First-principles data

Li3AgI4 (Pmm2) by r2SCAN+D3(BJ)-ATM (remark: doubtful: it includes the strain energy of another functional's geometry) -> ΔE relative to the I$\bar{4}$2m configuration 0.259 meV/atom
In$_{4}$SnSb$_{2}$Se (C2) by DFT (r2SCAN) -> ΔE relative to the I$\bar{4}$2m configuration 8.299 meV/atom
Rb2CdPbTe4 (P42/mcm) by PBEsol+D3(BJ) (remark: doubtful: it includes the strain energy of another functional's geometry) -> ΔE relative to the I$\bar{4}$2m configuration 16.23 meV/atom
MgCu$_{2}$TiTe$_{4}$ (Amm2) by CHGNet 0.3.0 (machine-learned potential) -> ΔE relative to the I$\bar{4}$2m configuration 21.92 meV/atom
Hg2SeTe (P-4m2) by DFT (r2SCAN) -> ΔE relative to the I$\bar{4}$2m configuration 4.117 meV/atom
MgIn$_{2}$SnAs$_{4}$ (P1) by DFT (PBEsol) -> ΔE relative to the I$\bar{4}$2m configuration 5.812 meV/atom
Rb$_{2}$ZnGeSe$_{4}$ (P4/nbm) by BEEF-vdW -> ΔE relative to the I$\bar{4}$2m configuration 8.930 meV/atom
Hg3ZnTe4 (Amm2) by WC -> ΔE relative to the I$\bar{4}$2m configuration 9.389 meV/atom
AgHg2InSe4 (C2) by PET-MAD-S 1.6 (machine-learned potential) -> ΔE relative to the I$\bar{4}$2m configuration 2.512 meV/atom
NaHg$_{2}$GaS$_{4}$ (C2) by DFT (r2SCAN) (remark: doubtful: it includes the strain energy of another functional's geometry) -> ΔE relative to the I$\bar{4}$2m configuration 23.17 meV/atom
Hg4SSeTe2 (Ama2) by WC (remark: doubtful: it includes the strain energy of another functional's geometry) -> ΔE relative to the I$\bar{4}$2m configuration -5.978 meV/atom
PdSn$_{3}$P$_{4}$ (Amm2) by BEEF-vdW (remark: doubtful: it includes the strain energy of another functional's geometry) -> ΔE relative to the I$\bar{4}$2m configuration 34.42 meV/atom
FrRb2TaTe4 (P-42c), P222 order with 33% unlike pairs by hybrid DFT (HSE06) -> ΔE relative to the I$\bar{4}$2m configuration 4.903 meV/atom
Li$_{2}$HgBr$_{4}$ (Ama2) by r2SCAN+SOC -> ΔE relative to the I$\bar{4}$2m configuration 12.97 meV/atom
Cu2CdGeSe4 (Aem2) by BEEF-vdW (remark: doubtful: it includes the strain energy of another functional's geometry) -> ΔE relative to the I$\bar{4}$2m configuration 15.26 meV/atom
MgCdHg$_{2}$Se$_{4}$ (Amm2) by TM (remark: doubtful: it includes the strain energy of another functional's geometry) -> ΔE relative to the I$\bar{4}$2m configuration 1.096 meV/atom
YLu$_{3}$Cu$_{4}$C$_{4}$ (Cmmm) by r2SCAN+D3(BJ) -> ΔE relative to the I$\bar{4}$2m configuration 1.906 meV/atom
AgCu$_{2}$GaTe$_{4}$ (Amm2) by hybrid DFT (HSE06) (remark: doubtful: it includes the strain energy of another functional's geometry) -> ΔE relative to the I$\bar{4}$2m configuration -3.536 meV/atom
In$_{3}$AlSb$_{4}$ (Pmm2) by DFT (PBEsol) -> ΔE relative to the I$\bar{4}$2m configuration 2.325 meV/atom
MgGa2Te4 (Aem2) by BLYP+D3(BJ) (remark: doubtful: it includes the strain energy of another functional's geometry) -> ΔE relative to the I$\bar{4}$2m configuration -3.104 meV/atom
MgGa2GeN4 (Pmm2) by LAK (remark: doubtful: it includes the strain energy of another functional's geometry) -> ΔE relative to the I$\bar{4}$2m configuration 59.45 meV/atom
MgHg$_{2}$ZnSe$_{4}$ (Ama2) by r2SCANh (remark: doubtful: it includes the strain energy of another functional's geometry) -> ΔE relative to the I$\bar{4}$2m configuration 10.00 meV/atom
PbCd$_{2}$HgSe$_{4}$ (Ama2) by WC (remark: doubtful: it includes the strain energy of another functional's geometry) -> ΔE relative to the I$\bar{4}$2m configuration 0.627 meV/atom
Ag2CdSnSe4 (I-4) by DFT (LDA) (remark: doubtful: it includes the strain energy of another functional's geometry) -> ΔE relative to the I$\bar{4}$2m configuration -6.191 meV/atom
BeCu$_{2}$SiSe$_{4}$ (Pmm2) by BEEF-vdW -> ΔE relative to the I$\bar{4}$2m configuration 32.18 meV/atom
Cu$_{2}$CdGeS$_{4}$ (Aem2) by SCAN0 (remark: doubtful: it includes the strain energy of another functional's geometry) -> ΔE relative to the I$\bar{4}$2m configuration 27.93 meV/atom
Rb$_{2}$CsNbO$_{4}$ (Aem2) by revPBE0 (remark: doubtful: it includes the strain energy of another functional's geometry) -> ΔE relative to the I$\bar{4}$2m configuration 13.90 meV/atom
BeAg2SnTe4 (P1, triclinic) by r2SCAN-L (remark: doubtful: it includes the strain energy of another functional's geometry) -> ΔE relative to the I$\bar{4}$2m configuration 10.40 meV/atom
AgCuIn2S4 (C2) by hybrid DFT (HSE06) (remark: doubtful: it includes the strain energy of another functional's geometry) -> ΔE relative to the I$\bar{4}$2m configuration -0.865 meV/atom
Cu$_{3}$SbSe$_{4}$ (Amm2) by BLYP (remark: doubtful: it includes the strain energy of another functional's geometry) -> ΔE relative to the I$\bar{4}$2m configuration 59.69 meV/atom
HfZr$_{2}$Pt$_{4}$Bi$_{4}$ (Ama2) by revTPSS (remark: doubtful: it includes the strain energy of another functional's geometry) -> ΔE relative to the I$\bar{4}$2m configuration 4.607 meV/atom
Cd$_{3}$HgTe$_{4}$ (Pmm2) by PBE0-1/3 (remark: doubtful: it includes the strain energy of another functional's geometry) -> ΔE relative to the I$\bar{4}$2m configuration -0.307 meV/atom